DFT results

Within DFT (LDA), an isolated sheet of MgGeBr5Cl is found to have an ionization potential of 7.48 eV.
K3S2O in P3 (+1.6% (0001) biaxial strain, out-of-plane dimension fixed) was studied in SevenNet-l3i5 (machine-learned potential), where its energy relative to the unstrained structure equals 2.615 meV/atom and its half-trace of the in-plane stress tensor (compression negative) equals 0.928 GPa.